First-principles data

Ir(111), with a quarter layer of O in fcc hollows (2×2), band of the bend of CH bonded to two C and Ir (mixed with the C-C stretch of CH bonded to two C and Ir; the 2nd highest in wavenumber of 6 such; one mode per cell) at the reacting site after the step RuCp2 → Ru(C5H5)* + C5H5*, 1.0 nm² cell by r²SCAN+rVV10 (remark: not checked against measurements; the product may have lower forms) -> IR band intensity per simulation cell (electric field along the surface normal) 0.1 km/mol
AlN(10-10), with one NH2 on each top Al and one H on each top N, band of the rock of CH3 bonded to Si (mixed with the antisymmetric Si-C stretch of CH3 bonded to Si; the 3rd highest in wavenumber of 3 such; one mode per cell) at the reacting site after the step N-H* + SiMe3(NMe2) → N-SiMe3* + HNMe2, 0.9 nm² cell by PBEsol (remark: not checked against measurements; the product may have lower forms) -> IR band intensity per simulation cell (electric field along the surface normal) 0.1 km/mol
α-cristobalite SiO$_{2}$(101) with a single-silanol density of 4.9 nm⁻², band of the bend of CH bonded to two C and O (mixed with the umbrella of CH3 bonded to C; 6 modes per cell) at the reacting site after the step O-H* + Hf(OiPr)4 → O-Hf(OiPr)3* + iPrOH, cell area 1.6 nm² by PBEsol (remark: not checked against measurements; another conformer than in r2SCAN+rVV10; the product may have lower forms; rough, from few k-points) -> integrated IR absorption intensity per cell, summed over both in-plane polarisations 20 km/mol
pristine Mo(110), band of the antisymmetric deformation of CH3 bonded to N (2 modes per cell) at the reacting site after the step NMe2* → MeN=CH2* + H* (earlier: NMe2 is adsorbed alone), cell area 1.1 nm² by r²SCAN+rVV10 (remark: not checked against measurements; the product may have lower forms) -> IR band intensity per simulation cell (electric field along the surface normal) 1.4 km/mol
hydroxylated α-Al$_{2}$O$_{3}$(0001) surface with 15.3 bridging OH groups per nm², band of the O-H stretch of weakly hydrogen-bonded OH bonded to two Al (3 modes per cell) at the reacting site after the step O-H* + HfI4 → O-HfI3* + HI, cell area 1.4 nm² by PBEsol (remark: not checked against measurements; the product may have lower forms) -> IR band intensity per simulation cell (electric field along the surface normal) 180 km/mol
2×1-reconstructed (100) face of silicon with one hydrogen atom chemisorbed on every dimer atom, band of the symmetric C-H stretch of CH3 bonded to C (mixed with the antisymmetric C-H stretch of CH3 bonded to O; 2 modes per cell) at the reacting site after the step Si-H* + Hf(MeCp)2Me(OMe) → Si-Hf(MeCp)2(OMe)* + CH4, cell area 1.2 nm² by PBEsol (remark: not checked against measurements; the product may have lower forms) -> IR band intensity per simulation cell (electric field along the surface normal) 21 km/mol
amorphous InGaZnO4 with 6.9 OH per nm², band of the bend of OH bonded to Ga and In (the highest in wavenumber of 3 such; one mode per cell) at the reacting site after the step O-H* + O-SiH2(NEt2)* → (O)2SiH2* + HNEt2 (earlier: SiH2(NEt2)2 binds at O-H and loses NEt2 as HNEt2), 1.2 nm² cell by PBEsol (remark: not checked against measurements; one small patch, and a learned potential made the glass; the product may have lower forms; rough, from few k-points) -> integrated IR absorption intensity per cell, summed over both in-plane polarisations 120 km/mol
pristine Ru(0001), band of the symmetric Ru-O stretch of O bonded to C and three Ru (mixed with the motion of the slab's own bonds; skeletal bend at Ru bonded to O and 9 Ru; one mode per cell) at the reacting site before the step OMe* → O* + CH3* (earlier: OMe is adsorbed alone), cell area 1.0 nm² by r²SCAN+rVV10 (remark: not checked against measurements) -> IR band intensity per simulation cell (electric field along the surface normal) 0.8 km/mol
NH$_{2}$/NH-terminated β-Si$_{3}$N$_{4}$(0001) (6.0 NH$_{2}$ nm⁻², 6.0 NH nm⁻²), band of the scissor of NH2 bonded to Hf and Si (mixed with the scissor of NH2 bonded to Hf; 3 modes per cell) at the reacting site after the step N-HfCl2(NH2)* + NH3 → N-HfCl(NH2)2* + HCl (earlier: HfCl4 binds at N-H and loses Cl as HCl, then NH3 replaces the grafted group's Cl with NH2, releasing HCl), cell area 1.5 nm² by r²SCAN+rVV10 (remark: not checked against measurements; the product may have lower forms) -> IR band intensity per simulation cell (electric field along the surface normal) 17 km/mol
otherwise H-covered Ge(110), band of the wag of BH2 bonded to Ge (one mode per cell) at the reacting site after the step BH3(g) → BH2* + H* (at two bonded surface atoms (bare Ge and bare Ge)), 1.4 nm² cell by rev-vdW-DF2 (remark: not checked against measurements; the product may have lower forms) -> IR band intensity per simulation cell (electric field along the surface normal) 2.5 km/mol
hydroxylated monoclinic HfO2(001), with 7.6 bridging OH per nm², band of the bend of OH bonded to two Hf (mixed with the antisymmetric Hf-O stretch of OH bonded to two Hf; symmetric Hf-O stretch of OH bonded to two Hf; the 4th highest in wavenumber of 5 such; one mode per cell) at the reacting site before the step O-H* + HfCl4 → O-HfCl3* + HCl, 1.1 nm² cell by PBEsol (remark: not checked against measurements; less sure, as it couples to atoms that were held; rough, from few k-points) -> integrated IR absorption intensity per cell, summed over both in-plane polarisations 3.2 km/mol
zinc-blende ZnS(110) slab bearing two intact H$_{2}$S, one SH and one H for every three surface Zn atoms, band of the S-H stretch of weakly hydrogen-bonded SH2 bonded to Zn (the 3rd highest in wavenumber of 3 such; 2 modes per cell) at the reacting site before the step S-H* + SiMe3(NMe2) → S-SiMe3* + HNMe2, cell area 1.2 nm² by rev-vdW-DF2 (remark: not checked against measurements) -> IR band intensity per simulation cell (electric field along the surface normal) 1.3 km/mol